Simulation summary

| Formula | Case | Method | Remark | Transition level below conduction band (+1/-1) [eV] | Transition level below conduction band (+1/-1, after any downhill hop at each charge) [eV] |
|---|---|---|---|---|---|
| substitutional H on an O site (H_O) in amorphous InGaZnO4 quenched at 3 K/ps | mean over sites | HISS | a learned potential made the glass; not checked against measurements; leaves out sites that trap nothing, so probably too deep for the whole film; some of its traps are shallow in r2SCAN, and may ionise in a larger cell | -0.43 | -0.52 |